Computed values

- HfO₂/SiO₂/strained-Si₀.₇₅Ge₀.₂₅(001) stack (Si in-plane lattice parameter), O atom (bonded to 2 Si at 1.65 to 1.66 Å with an angle of 144°; 5.8 Å from the defect's centre; 0.1 Å into the Si0.75Ge0.25 from the Si0.75Ge0.25/SiO2 interface at the channel's upper face) at interstitial H (charge 0; spin moment 1 μB; 1.4 Å into the amorphous SiO2 from the Si0.75Ge0.25/SiO2 interface at the channel's upper face) in a stack: PBEsol ΔSCF on HSE06 geometries (remark: atoms' shifts narrowly missed their lab check; one small model of the interface; the alloy is an ordered stand-in) initial-state part of the O 1s shift (relative to the same atom without the defect) -0.01 eV, final-state (screening) part of the O 1s shift (relative to the same atom without the defect) -0.03 eV